Calculated properties

Crystal & Symmetry & Case & Functional & Result \\
\hline
Ti2TaNbO8 & Immm & - & SevenNet-0 (machine-learned potential) & volume 11.5 Å³ per atom \\
Ga5AlNP5 & Pm & Zn substituting for Ga (site 4 of 5), 1 in 10 & r2SCAN+D3(BJ)-ATM & calculated widest gap near the Fermi level 0.334 eV; calculated gap between filled and empty levels 0.000 eV \\
orthorhombic Ru$_{2}$WTa$_{3}$ & Imma & - & GGA-PBEsol & calculated band gap 0.00 eV \\
monoclinic NbZr$_{3}$Si$_{4}$C$_{8}$ & Pm & - & r²SCAN & density of states within about 0.4 eV of the Fermi level 0.215 states/eV per atom \\
rhombohedral AgRbF$_{2}$ & R$\bar{3}$m & (10$\bar{1}$0) surface, 3.5 Å slab & GGA-PBEsol & calculated band gap 2.16 eV \\
hexagonal Y$_{2}$CSe & P6$_{3}$/mmc & point defect Sb$_{\mathrm{Se}}$, 1/8 substitution & GGA-PBEsol & density of states within about 0.4 eV of the Fermi level 0.189 states/eV per atom \\
tetragonal AuPd$_{5}$Sr$_{8}$ & I$\bar{4}$ & point defect Ca$_{\mathrm{Sr}}$ (next to 1 Au and 2 Pd), 1/16 substitution & r²SCAN & lattice constant a 9.401 Å; lattice constant c 9.352 Å; mean distance from the doped site to its 3 nearest neighbours 2.997 Å; change in volume per atom -1.030 % \\
monoclinic Zn$_{4}$Mg$_{2}$S$_{3}$Se$_{3}$ & Pm & - & HSE & lattice constant a 6.921 Å; lattice constant b 3.994 Å; lattice constant c 9.760 Å \\
Pb6S2SeTe3 & C2/m & (010) surface, 19.7 Å film & r²SCAN & mean distance to the nearest neighbour 2.959 Å; distance between the film's outermost nuclei 18.18 Å; shortest distance between two atoms 2.806 Å \\
trigonal InZnMoF$_{6}$ & P312 & neutral point defect Mo$_{\mathrm{i}}$, 27-atom supercell, referenced to the pure elements & r²SCAN & formation energy 4.44 eV \\
tetragonal AgCoTi$_{4}$ & P4/mmm & neutral point defect V$_{\mathrm{Ag}}$, 24-atom supercell & r²SCAN & mean outward shift of the defect site's first shell of neighbours -0.012 Å; largest shift of a host atom 0.023 Å \\
rhombohedral SnGeIn$_{4}$Se$_{8}$ & R3m & neutral point defect V$_{\mathrm{In}}$ (4-fold site), 28-atom supercell & r²SCAN & density of states within about 0.4 eV of the Fermi level 0.114 states/eV per atom \\